Simulation summary

[DFT-PBEsol] tetragonal scheelite BiVO4 (I41/a), Mn substituting for V, 1 in 4: substitutional energy = 3.67 eV
[r2SCAN+SOC] BiPdSe (P213, no. 198), neutral H in an interstitial position, 24-atom cell, from the pure elements (remark: doubtful: it includes the strain energy of another functional's geometry): E_f = 0.80 eV